First-principles data

Mo(110) with adsorbed MoN(CO) by rev-vdW-DF2 => Bader net charge Q<sub>ads</sub> -1.46 e, adsorption-induced work function shift Δφ for a surface area of 1.12 nm² per adsorbate -0.08 eV, wavenumber of the stiffest harmonic adsorbate mode 1526 cm-1
W (110), bare, reaction Ru(tmm)(CO)3 → Ru(tmm)(CO)2* + CO* (Ru(tmm)(CO)3 = tricarbonyl(trimethylenemethane)ruthenium) at a full inhibitor layer of 3-hexyne (bound by hexyne → C6H9* + ½ H2; 3.4 per nm²), 1.48 nm² periodic slab, gas held at 10 Pa by transition-state theory on rev-vdW-DF2//r2SCAN+rVV10 (remark: not checked against measurements; a higher saddle may lie on the way; with estimated vibrations) => log10 of the net turnover frequency in s⁻¹ at 150 °C, neglecting competing reactions -30.8, log10 of the net turnover frequency in s⁻¹ at 250 °C, neglecting competing reactions -25.6, log10 of the net turnover frequency in s⁻¹ at 350 °C, neglecting competing reactions -22.0
methylated a-SiO<sub>2</sub> slab modeling SiOCH, bearing 2.8 Si-CH<sub>3</sub> groups and 1.4 OH groups per nm², reaction O-H* + CoCp(CO)2 → O-Co(CO)2* + CpH (CoCp(CO)2 = dicarbonyl(cyclopentadienyl)cobalt) at a full inhibitor layer of bis(dimethylamino)dimethylsilane (bound by SiMe2(NMe2)2 + H* → SiC4H12N* + C2H7N; 0.7 per nm²), 1.45 nm² periodic slab, gas held at 10 Pa by transition-state theory on rev-vdW-DF2//r2SCAN+rVV10 (remark: not checked against measurements; one patch of a glass that a learned potential made; the slab may have a lower form; with estimated vibrations) => base-10 logarithm of the unimolecular rate constant from the adsorbed state in s⁻¹ at 250 °C -5.9
reaction CoCl<sub>2</sub>* + SiH<sub>3</sub>* → CoCl* + SiH<sub>3</sub>Cl* on the Co/Si-terminated CoSi(100) surface by optB88-vdW//rev-vdW-DF2 (remark: the same calculation in rev-vdW-DF2 missed its lab check) => activation barrier with respect to the separately adsorbed reactants 0.82 eV
the aqueous conversion of [Cu(SO3)(H2O)2]⁻ (trigonal planar, singlet, ligand bound by 1 S) to [Cu(SO3)(H2O)2]⁻ (T-shaped, singlet, ligand bound by 1 S), ligand, in any protonation state: sulfite by ωB97M-V/SMD//B3LYP-D4 with 12 explicit outer waters and a learned potential's vibrations (remark: not checked against measurements; unsure by about 10 kJ/mol) => ΔG° at 25 °C 2.0 kJ mol⁻¹
CH<sub>2</sub>C(O)CHCCH* → CH<sub>2</sub>CCHCCH* + O* on Al/Ir-terminated IrAl(110) by harmonic transition-state theory on r2SCAN+rVV10//rev-vdW-DF2 (remark: the same calculation in rev-vdW-DF2 missed its lab check on barriers) => log10 k<sub>f</sub>(200 °C) in s⁻¹ -2.0, log10 k<sub>f</sub>(300 °C) in s⁻¹ 0.7, log10 k<sub>f</sub>(400 °C) in s⁻¹ 2.6, log10 of the site-normalized backward rate constant in s⁻¹ at unit coverages, 300 °C 3.2
gas-phase ion-pair formation e⁻ + SnCl2(NHMe2) → SnCl2⁻ + HNMe2⁺ + e⁻ by r2SCAN-D4//ωB97X-D3(BJ) (remark: not checked against measurements) => thermochemical threshold at 0 K 7.46 eV
β-Ga<sub>2</sub>O<sub>3</sub> in C2/m, arsenic substitutional on oxygen (As<sub>O</sub>), on O bonded to 3 Ga at 1.91 Å on average, magnetization 1 μB per cell at charge 0 and 0 μB per cell at charge -1 by r2SCAN + one-dimensional multiphonon theory with HSE06 coupling (remark: one charge is never the lowest (negative U); the host also self-traps holes; from an extrapolated curve; other routes probably dominate; such values missed their lab check badly, and real capture can be far faster) => direct NMP hole capture cross section, 300 K, charge state -1 2e-17 cm²
amorphous InGaZnO4 of low density (4.75 g/cm³), O atom (bonded to 2 Ga and 1 Zn; 2.83 Å from the defect) at interstitial H (charge -1; as H on metal; nearest metals In at 1.8 Å, Ga at 2.8 Å, In at 3.1 Å, In at 3.1 Å and Zn at 3.2 Å) by LAK on r2SCAN geometries (remark: such values missed their lab check; a learned potential made the glass; usually not the lowest form at this charge) => ¹⁷O C_Q 5.08 MHz
Ge, lithium at a substitutional site (Li<sub>Ge</sub>), charge state -1, 2 unpaired electrons, free-carrier scattering neglected, defect concentration 1 × 10²⁰ cm⁻³ by PBEsol (partly with r2SCAN force constants) + T-matrix and Boltzmann transport (remark: the same calculation in r2SCAN missed its lab check on dopants that give free carriers; leaves out scattering by the defect's spin or reorientation; rough, as its electronic state depends on the k-points; the host's gap nearly or wholly closes in this functional; rough, as an atom is too loosely held to be harmonic) => average rate of phonon scattering by defects at 0.5 THz 0.55 ns⁻¹, average rate of phonon scattering by defects at 1 THz 26 ns⁻¹, average rate of phonon scattering by defects at 1.5 THz 170 ns⁻¹, average rate of phonon scattering by defects at 2 THz 94 ns⁻¹, average rate of phonon scattering by defects at 3 THz 87 ns⁻¹, average rate of phonon scattering by defects at 4 THz 140 ns⁻¹
elementary step SiH<sub>2</sub>F* + * → SiHF* + H* on TaSi<sub>2</sub>(10-12) with Si termination by rev-vdW-DF2 (remark: this method missed its lab check; the surface itself rearranges) => activation energy from the adsorbed reactant 0.19 eV
gaseous CH3NOSi (SMILES O=C=N[SiH3]), from the crystal with space group Pnma, 4 formula units per primitive cell by rev-vdW-DF2 => permanent electric dipole moment (μ) 2.23 D, lowest ω<sub>harm</sub> 11 cm-1, mean Si-N bond length 1.716 angstrom
wurtzite AlN in P63mc, Zr on Al's site by DD-RSH-CAM (remark: this method missed its lab check) => most positive stable charge state 1 e, lowest stable net charge -1 e
polar orthorhombic (Pca21) Hf0.5Zr0.5O2 with Y on 6.25% of the cation sites and compensating vacancies on 1.56% of the O sites, (111) film at -3% biaxial strain, one quasi-random Hf15Zr15Y2O63 cell, single domain, axis 1 the long one and 3 along the polarization as counted from fluorite by r2SCAN+rVV10 (remark: not checked against measurements) => elastic stiffness constant C<sub>11</sub> 424 GPa, elastic stiffness constant C<sub>22</sub> 407 GPa, elastic stiffness constant C<sub>33</sub> 391 GPa, elastic stiffness constant C<sub>23</sub> 140 GPa, elastic stiffness constant C<sub>13</sub> 156 GPa, elastic stiffness constant C<sub>12</sub> 192 GPa
bare Ru(0001), I atom (bonded to 3 Ru of the surface) of reacted TiI4 (split into I3Ti (on Ru) and I (on Ru)), coverage 0.99 per nm² by PBEsol ΔSCF on r2SCAN+rVV10 geometries (remark: not checked against measurements; other products may be lower) => core-level I 3d5/2 binding-energy shift (relative to I bonded to Ti in gaseous titanium tetraiodide, after adding the adsorbate-free surface's work function) -0.91 eV
added fluorine atom in amorphous MoN, single structural model, most stable position, neighboring molybdenum atoms at 2.12, 2.13 and 2.30 Å, no zero-point correction by PBEsol on rescaled r2SCAN geometries (remark: not checked against measurements; a most stable site has a host atom moved to another place, and a lower one may have been missed; a learned potential made the glass) => solution energy E<sub>sol</sub> at the lowest-energy site (per atom, referenced to F<sub>2</sub> gas) -2.52 eV
MgO, vacancy-boron pair (V<sub>O</sub>–B<sub>Mg</sub>), minimum-energy configuration at every charge state by HSE06 (remark: an unsure charge correction; not checked against measurements) => ΔV<sub>rel</sub> (q = +3, E<sub>F</sub> = E<sub>V</sub>) 10.3 Å^3, relaxation volume in charge state +3 with the Fermi level at the conduction band minimum 41.3 Å^3
alpha-Al<sub>2</sub>O<sub>3</sub>, palladium interstitial defect (Pd<sub>i</sub>) by r²SCAN (remark: the guest may have taken a host atom's site) => nearest-neighbour distance d<sub>NN</sub> of Pd (neighbour: O), charge +4 1.95 angstrom, nearest-neighbour distance d<sub>NN</sub> of Pd (neighbour: O), charge +3 1.97 angstrom
ligand redistribution SiCl(CH<sub>3</sub>)<sub>3</sub>(g) + Al(CH<sub>3</sub>)<sub>3</sub>(g) → Si(CH<sub>3</sub>)<sub>4</sub>(g) + Al(CH<sub>3</sub>)<sub>2</sub>Cl(g) by transition-state theory with Eckart tunneling on PBE0-D3(BJ)//ωB97X-D3(BJ) (remark: not checked against measurements) => log₁₀ of the second-order rate constant (cm³ molecule⁻¹ s⁻¹) in the infinite-pressure limit at 100 °C -28.1, log₁₀ of the second-order rate constant (cm³ molecule⁻¹ s⁻¹) in the infinite-pressure limit at 200 °C -25.4, log₁₀ of the second-order rate constant (cm³ molecule⁻¹ s⁻¹) in the infinite-pressure limit at 300 °C -23.6, log₁₀ of the second-order rate constant (cm³ molecule⁻¹ s⁻¹) in the infinite-pressure limit at 400 °C -22.3
H interstitial in amorphous In-Ga-Zn-O (In:Ga:Zn = 2:2:1), arithmetic mean over O sites with 3-fold coordination by Ga by r²SCAN (remark: a learned potential made the glass; not checked against measurements) => energy relative to the mean O site, charge state +1 0.15 eV
aqueous cleavage of the Ga-O bond of Ga(OH)2(H2O)-OSn(OH)3 (a cluster model of an oxide of In, Ga, Zn or Sn, such as IGZO or ITO) by HF2⁻, pathway with the entering group first bound to the metal, at 1 M etchant with 3 more explicit waters by r2SCAN-D4/SMD//B3LYP-D4 (remark: this method missed its lab check; the metal has fewer neighbors than in many solids, so may react far more easily than its film; the metal may hold too few waters; ωB97M-V's barriers on metals are below measured ones; forms with a further bridge, which can be much lower, were left out) => effective activation Gibbs energy at 25 °C (maximum rise above the lowest preceding minimum, reactants included) 17.4 kJ mol⁻¹, log10 of the reaction rate per bond in 1/s from the Eyring equation at 25 °C with 1 M etchant 9.8
β-Si3N4 in P63/m, P on N's site, on the 6h site with 3 Si neighbours at a mean 1.74 Å, with the pure elements as reservoirs by r2SCAN with HSE06 band edges (remark: not converged with the cell's size; not checked against measurements) => formation energy with the Fermi level at midgap 5.03 eV, ground-state defect charge for E<sub>F</sub> − E<sub>V</sub> = E<sub>g</sub>/2 0.00 e
amorphous In-Ga-Zn-O (In:Ga:Zn = 1:3:6), O atom (bonded to 1 In, 1 Ga and 2 Zn; 3.47 Å from the defect) at an O vacancy holding one H (charge +1; as H on metal; the missing O was bonded to 2 In, 1 Ga and 1 Zn; nearest metals In at 1.8 Å, Zn at 2.2 Å, Ga at 2.2 Å, In at 2.5 Å and Zn at 3.4 Å) by r²SCAN (remark: not checked against measurements; a learned potential made the glass; includes a lasting rearrangement of the glass; without the cell's charged background, about 0.2 eV higher per unit of positive charge; with the core hole its sign may differ) => O 1s binding energy shift without final-state effects, relative to the O average in the defect-free film -0.05 eV, defect-induced initial-state shift in the O 1s binding energy of the same atom 0.11 eV
TiN(111) terminated by a full O overlayer where the next N plane would sit, with one H per three O, acetic acid adsorbed, 0.93 nm² periodic slab, gas held at 10 Pa by transition-state theory on r2SCAN+rVV10 (remark: not checked against measurements) => log10 of the equilibrium fractional coverage by the intact molecule at 250 °C, ignoring reactions -4.1